rev-vdW-DF2 gives one Rh atom on free-standing monolayer 1H-TaS2 with one S vacancy in the upper face (where it lands from above, in a periodic sheet of 47 atoms) a work function (on the atom's side) of 5.90 eV.

PBEsol on rescaled r²SCAN geometries gives a suspended (110)-oriented film, 1.84 nm in thickness, of Al2Cu (I4/mcm, no. 140) (17 atomic layers, both faces Al-terminated and cut 1.35 Å above the next Al layer, with 4.9 H atoms/nm² adsorbed in an ordered layer on the top face) (remark: this method missed its lab check on elements' work functions) a work function (mean of the top and bottom faces) of 4.34 eV.

PBEsol on rescaled r²SCAN geometries gives a suspended (100)-oriented film, 0.52 nm in thickness, of NbAs (I41md, no. 109) (3 atomic layers) (remark: this method missed its lab check on elements' work functions) a work function of 4.53 eV.

rev-vdW-DF2 predicts that the (111) facet of Al3Sc, Al/Sc-terminated, with adsorbed C2H5 (1.16 nm² cell) has a work function (0.9 per nm²) of 3.99 eV, a mean Bader charge per adsorbate (0.9 per nm²) of -0.75 e, a work function (1.7 per nm²) of 3.63 eV, a mean Bader charge per adsorbate (1.7 per nm²) of -0.76 e, a work function (3.4 per nm²) of 3.23 eV and a mean Bader charge per adsorbate (3.4 per nm²) of -0.77 e.

RPBE on rescaled r²SCAN geometries predicts that a suspended (001)-oriented film, 1.17 nm in thickness, of WSi2 (I4/mmm, no. 139) (9 atomic layers, both faces Si-terminated and cut 1.29 Å above the next W layer) (remark: this method missed its lab check on elements' work functions) has a work function of 4.42 eV.

r²SCAN predicts that a freestanding NW (wire axis ∥ [111], D = 1.56 nm) of AlIr (Pm-3m, no. 221) (74 atoms per repeat, as Al37Ir37) (remark: this method missed its lab check on elements' work functions) has a work function of 5.05 eV.

r²SCAN gives a free-standing 0.44 nm diameter [2-1-10] nanowire of Ru (P63/mmc) (3 atoms per repeat) (remark: this method missed its lab check on elements' work functions; magnetic here, unlike the bulk, perhaps spuriously) a work function of 4.33 eV.

RPBE//r²SCAN+rVV10 gives initially bare RuAl(110), after adsorbing 8.0 N per nm² (1.00 nm² cell) (remark: r2SCAN+rVV10 missed its lab check on level shifts; r2SCAN+rVV10's magnetism here may be an artefact; this coverage is unstable against its neighbours, or a lower structure was missed) a work function of 5.31 eV and a change in work function from the unmodified surface of 0.72 eV.